| formula | symmetry | system | theory | remark | result |
|---|---|---|---|---|---|
| gaseous Ti(NCO)(NMe2)3 | - | name: tris(dimethylamido)(isocyanato)titanium | ωB97X-D3(BJ) | - | zero-point energy 7.094 eV |
| amorphous InGaZnO4 quenched at 3 K/ps | - | O atom (bonded to 1 In and 2 Ga; 2.78 Å from the defect) at an O vacancy with one H 2.2 Å away (charge -1; as H on metal; the missing O was bonded to 1 In, 1 Ga and 2 Zn; the metals nearest to the vacant site are Ga at 1.7 Å, Zn at 1.8 Å, Zn at 2.3 Å, In at 2.4 Å and Zn at 2.9 Å) | LAK on r²SCAN geometries | such values missed their lab check; a learned potential made the glass; metals trap two of the electrons, and in HSE06 such forms are almost never as stable as charge +1 | quadrupole coupling C_Q of ¹⁷O 3.99 MHz |
| ruthenium metal | P63/mmc | F-S pair (F off-centre on a vacant Ru site and S on Ru's site), cell with 96 lattice sites, actual separation 2.53 Å, nominal site separation 2.71 Å, no bridging host atom, F 3-fold coordinated to Ru | PBEsol on rescaled r²SCAN geometries | the same calculation in r2SCAN missed its lab check on indium's pairs in Cu and Ag; may include binding to the vacancy beside F; the interaction reaches far, so further shells and periodic images may matter | binding energy (positive if they attract) 1.209 eV |
| amorphous Ga-Zn-O with Ga:Zn = 1:1 | - | O atom (bonded to 2 Ga and 2 Zn; 3.14 Å from the defect) at an O vacancy with one H 2.5 Å away (charge -1; as H on metal; the missing O was bonded to 1 Ga and 2 Zn; the metals nearest to the vacant site are Ga at 1.6 Å, Zn at 1.7 Å, Zn at 2.2 Å, Ga at 2.9 Å and Ga at 3.3 Å) | HSE06 on r²SCAN geometries | such values missed their lab check; a learned potential made the glass; metals trap two of the electrons; the sign means little, as η is near 1 | quadrupole coupling C_Q of ¹⁷O 3.08 MHz |
| rhodium aluminide | Pm-3m | rhenium on the aluminum site (Re_Al), chemical potentials bounded by the elemental phases or spontaneous vacancy formation, competing compounds not considered | PBEsol on r²SCAN geometries | not checked against measurements | solution energy (Rh-rich, Re from bulk Re) 2.21 eV; solution energy (Al-rich, Re from bulk Re) 4.14 eV |
| TiN(111), with a full layer of NH in the places of the next N | - | reaction N-H* + Si2Cl6 → N-Si(SiCl3)Cl2* + HCl (first ligand exchange; SiCl3 = trichlorosilyl), 0.93 nm² cell | RPBE//r²SCAN+rVV10 | not checked against measurements | adsorption energy before reaction (negative if bound) 0.42 eV; reaction energy (from the separated reactants to the separated products) 1.82 eV; reaction energy (from the separated reactants to the separated products, at the best site found) 0.62 eV; reaction energy (from the separated reactants to the adsorbed products, before desorption) 1.91 eV; desorption energy of the gaseous product -0.09 eV |
| (110)-oriented copper with 16.7 × 10¹⁴ sulfur atoms/cm² added to its bare surface | - | recoil ejection of S from the surface, T = 0 K, cell area A = 0.72 nm², outward recoil ⊥ surface, outermost S bound to 4 substrate Cu atoms | r²SCAN | this method missed its lab check on differences between elements' cohesive energies | frozen-atom removal energy (to take neutral S far away with every atom frozen) 5.10 eV |
| monoclinic ZrO2 | P21/c | S on O's site, charge +1, spin 1/2, on the O site with 3 Zr at a mean 2.09 Å, about C1 symmetry | r²SCAN on HSE06 geometries | this charge is never the stable one | net spin on all the O atoms 0.45 electrons; net spin on all the S atoms 0.53 electrons; net spin on all the Zr atoms 0.02 electrons |
| bare Rh(111) facet | - | reaction OMe* → H2C=O* + H* (ligand's decomposition on a metal; following MeOH → OMe* + H), 0.99 nm² supercell | r²SCAN+rVV10 | r2SCAN+rVV10's magnetism here may be an artefact | activation barrier 0.58 eV; reverse barrier 0.72 eV |
| OH adlayer on Al-terminated Ni2Al3(10-11) | - | supercell area of 1.21 nm² | optB88-vdW//rev-vdW-DF2 | not checked against measurements; the surface itself rearranges; at best metastable in rev-vdW-DF2 | mean formation energy per adsorbate (14.1 per nm², against H2O(g) and H2(g)) -1.65 eV; mean formation energy per adsorbate (14.9 per nm², against H2O(g) and H2(g)) -1.61 eV; mean formation energy per adsorbate (16.5 per nm², against H2O(g) and H2(g)) -1.52 eV; mean formation energy per adsorbate (17.4 per nm², against H2O(g) and H2(g)) -1.45 eV |
| bilayer of BiTeBr (Te-Bi-Br from the bottom) sliding from AbC AbC to AbC BcA stacking | - | anion positions in capital letters, lowest atomic plane first | rev-vdW-DF2 | not checked against measurements | lattice constant (fixed at the lone layer's) 4.279 Å; change in the electrostatic potential step (vacuum above minus below) 17.3 mV; switchable 2D polarization (half the magnitude of the change in the vertical dipole per area) 0.077 pC/m |
| clean NiO(100) surface | - | reaction Ni* + 2 HCl(g) + CO(g) → Ni vacancy holding 2 H + NiCl2(CO)(g) at a top Ni atom (originally bonded to 5 O), 1.38 nm² supercell | HSE06-D3(BJ)//r²SCAN+rVV10 | not checked against measurements; another spin state is close in energy | overall reaction energy per atom removed 0.15 eV |
| polar orthorhombic (Pca21) Hf0.5Zr0.5O2 with Mg on 6.25% of the cation sites and W on 6.25% of the cation sites | - | stress-free, one quasi-random Hf14Zr14Mg2W2O64 cell, uniform polarization reversal with oxygen crossing the cation planes, through Pbcm | r²SCAN | not checked against measurements | switching barrier 146.6 meV per formula unit; energy of the reversed state relative to the start, with the dopants left in place 3.1 meV per formula unit; spontaneous polarization (half the charge switched along c) 70.8 μC/cm² |
| reaction H2* → 2 H* on Al-terminated θ-CuAl2(001) precovered with 7.5 I per nm² | - | supercell area of 1.46 nm² | rev-vdW-DF2 | this method missed its lab check on clean surfaces' barriers; the surface itself rearranges; the layer rearranges into a higher form than its reference, and a lower one may exist; may include a further rebuilding of the surface | activation barrier from the adsorbed reactant 1.23 eV; reverse activation barrier from the separately adsorbed products 1.10 eV; energy of the transition state relative to the gas-phase reactant 1.16 eV; energy of the transition state less that on the clean surface, both relative to the gas 0.58 eV |
| Ge(100)-(2×1):Cl (one Cl per dimer atom) with 6.3 O per nm² adsorbed | - | reaction O(g) → O(surface), 1.28 nm² supercell | RPBE//r²SCAN+rVV10 | r2SCAN+rVV10 missed its lab check on metals; a rebuilt layer, which a real surface needn't reach | mean reaction energy (from zero up to this coverage) -4.84 eV |
| WSe2 6-layer with stacking sequence AbA/BcB/CaC/BcB/AbA/BcB | - | anion positions in capital letters, lowest atomic plane first | LDA | not checked against measurements | lattice constant (fixed at the lone layer's) 3.252 Å; electrostatic potential step (vacuum above minus below) -68.3 mV; out-of-plane 2D polarization (positive upward) -0.605 pC/m |